Simulation summary

compound; symmetry; functional; interband ε2 (0.5 eV); interband ε2 (0.75 eV); interband ε2 (1 eV); interband ε2 (1.25 eV); interband ε2 (1.5 eV); interband ε2 (2 eV)
Ti6ZnGa2; C2/m; DFT (r2SCAN); 57; 45; 32; 25; 25; 25